First-principles data

SiC (carborundum) [P6_3mc, #186], Na_i at the Si-terminated core of the 90° Shockley partial of a basal-plane dislocation, 4H polytype, Burgers vector 1/3⟨1-100⟩, line along ⟨11-20⟩, glide plane (0001), core structure: glide set, with the single-period reconstruction, one defect per 12.3 Å of line
functional: HSE06 on r2SCAN geometries
remark: the same calculation in r2SCAN missed its lab check in Si; the clean core has a lower form, which was corrected for
binding energy to the dislocation (positive = attractive) at a Fermi level 0.76 eV above the VBM: 1.89 eV
binding energy to the dislocation (positive = attractive) at a Fermi level 2.61 eV above the VBM: 1.97 eV